First-principles data

AM05 run on Cs3Bi (caesium bismuthide) [Fm-3m] finished: computed Eg = 0.28 eV; vs experiment: band gap 0.55 eV (β)
DFT-LDA run on PaBr4 [I41/amd] finished: maximum atom-resolved spin moment = 0.997 Bohr magnetons